- Ge(100)-(2×1) with every dimer capped by one OH and one H, the OH groups aligned on one side of the row, surface Ge atom (bonded to H and 2 Ge, and to O of the adsorbate; 1.6 Å below the adsorbate-free surface's top heavy atom) beside reacted O3 (split into O (on Ge) and O2 (on Ge)), adsorbate coverage of 0.78 per nm²: HSE06 ΔSCF on r²SCAN+rVV10 geometries (remark: a 3p hole stands in for the 3d one; other products may be lower) Ge 3d5/2 binding energy (referenced to the vacuum level of the adsorbate-free surface, calibrated to one measured line) 34.67 eV, EB(Ge 3d5/2) − EB(substrate Ge 3d5/2) 0.72 eV
- adsorbate-free W (110) facet, surface W atom (bonded to 10 W, and to C and O of the adsorbate; 0.1 Å above the adsorbate-free surface's top heavy atom) beside the adsorbed product of the step Cu(acac)2 → Cu(acac)* + acac*, adsorbate coverage of 0.88 per nm²: r²SCAN ΔSCF on r²SCAN+rVV10 geometries (remark: its lab check passed, but had no case like this; the product may have lower forms) W 4f7/2 BE (vs. EF, one-point calibration to experiment) 31.44 eV, EB(W 4f7/2) − EB(substrate W 4f7/2) 0.05 eV, initial-state W 4f7/2 chemical shift referenced to the substrate signal 0.17 eV, core-hole screening contribution to the W 4f7/2 BE shift relative to the substrate signal -0.12 eV
- amorphous In-Ga-Zn oxide (In:Ga:Zn = 1:1:2), Zn atom (bonded to 5 O at 2.02 to 2.31 Å), defect-free, quenched sample 8: r²SCAN with semicore states (remark: such values missed their lab check; a learned potential made the glass) ⁶⁷Zn quadrupole coupling constant (C_Q) 23.5 MHz
- reaction Pt(CH3)3(Cp)* → Pt(CH2)(CH3)2(Cp)* + H* on Si-terminated PtSi(011) (axes b < a < c) precovered with 15.8 Si per nm², periodic surface cell of 1.58 square nanometres: RPBE//rev-vdW-DF2 (remark: the search may have missed a lower arrangement of the layer; it binds differently on the clean surface) coverage-induced shift of the transition-state energy from its clean-surface value, both relative to the gas phase 0.69 eV
- non-polar orthorhombic (Pbcn) HfO2 with Y on 6.25% of the cation sites and V on 6.25% of the cation sites, stress-free, one quasi-random Hf28Y2V2O64 cell: r²SCAN+rVV10 CN_eff(O) 2.7, average bond distance of O to its bonded neighbors 2.052 Å
- wurtzite Al0.67Sc0.33N with Ca on 4.17% of the cation sites and Hf on 4.17% of the cation sites, stress-free, one quasi-random Al28Sc16Hf2Ca2N48 cell, single domain: GGA-PBEsol (remark: not checked against measurements) piezoelectric tensor element e33 2.80 C/m², piezoelectric tensor element e31 -0.75 C/m², piezoelectric tensor element e15 -0.26 C/m², effective piezoelectric stress coefficient e31,f of a clamped film -2.99 C/m²
- aqueous conversion of [Ce(O2)(H2O)7]²⁺ (distorted tricapped trigonal prismatic, singlet, ligand bound by 2 O) to [Ce(O2)(H2O)6]²⁺ (dodecahedral, singlet, ligand bound by 2 O), balanced by liquid water; ligand, in any protonation state: peroxide: PBE0-D3(BJ)/SMD//B3LYP-D4 with no outer waters (remark: not checked against measurements) standard Gibbs energy change at 25 °C -10.4 kJ mol⁻¹
- alpha-Al2O3 (space group R-3c, No. 167), Al-site C neighboring Al-site Si, charge +1, spin 1/2, about C3 symmetry, nucleus: Al with 6 O at 1.82 to 2.17 Å, 3.0 Å from the atom with the most spin, mean of 3 alike: PBEsol on HSE06 geometries aluminum-27 nuclear quadrupole coupling eQV_zz/h 4.90 MHz, ∫(ρ↑ − ρ↓) dV over the atom's Voronoi cell 0.004 electrons